| formula | space group | experiment | theory | remark | net magnetic moment μ [Bohr magnetons per atom] |
|---|---|---|---|---|---|
| Cs2NaSbI6 | P21/c, no. 14 | - | r2SCAN+rVV10 | - | 0.00 |
| actinium oxybromide | P4/nmm, no. 129 | - | r2SCAN+rVV10 | - | 0.00 |
| Ba2MnFeO6 | Amm2, no. 38 | - | r2SCAN+U | - | 0.00 |
| KSiHS | C2/m, no. 12 | - | r2SCAN+rVV10 | - | 0.00 |
| HfTeO4 | P21/c | - | r2SCAN+D4 | - | 0.00 |
| TbNi2B6 | Cmmm, no. 65 | - | r2SCAN | 4f moments left out | 0.00 |
| ZrPdBi | F-43m | - | r2SCAN+rVV10 | - | 0.00 |
| LaGeI | P-3m1, no. 164 | - | r2SCAN+rVV10 | - | 0.00 |
| AcCuSi | P63/mmc, no. 194 | - | r2SCAN | - | 0.00 |
| Li2SrSnS4 | I-42m, no. 121 | - | r2SCAN+rVV10 | - | 0.00 |
| Hf2CoGa8 | P4/mmm, no. 123 | - | BEEF-vdW | - | 0.00 |
| WIr2 | Immm | - | r2SCAN | - | 0.00 |
| LiI·H2O | Amm2, no. 38 | - | r2SCAN | - | 0.00 |
| Rh3Zn2Ge | Cmmm, no. 65 | - | r2SCAN | - | 0.00 |
| K2Zn(SO3)2 | R-3m, no. 166 | - | r2SCAN | - | 0.00 |
| Na3O(N3) | I4/mcm | - | r2SCAN | - | 0.00 |
| dipotassium molybdate | Pna21, no. 33 | - | r2SCAN | - | 0.00 |
| NaTa3N5 | Cmcm, no. 63 | - | PBE | - | 0.00 |
| TiCuGe2 | I4/mmm | - | r2SCAN | - | 0.00 |
| LaMn2Si2 | I4/mmm, no. 139 | saturation moment per atom = 0.616 μB (ThCr2Si2 type, powder, 4.2 K, at 20 kOe, Faraday method) | r2SCAN | - | 0.00 |
| CuBSeS | Pna21, no. 33 | - | r2SCAN | - | 0.00 |
| ZrTa4C5 | I4/m | - | r2SCAN | - | 0.00 |
| 2H-tungsten disulfide | - | - | r2SCAN+rVV10 | - | 0.00 |
| Cd3S2F2 | P42/nmc | - | r2SCAN+rVV10 | - | 0.00 |